Simulation summary

SbB7N8 [P-6m2, No. 187] by HSE06+D3(BJ) -> computed energy gap 0.0 eV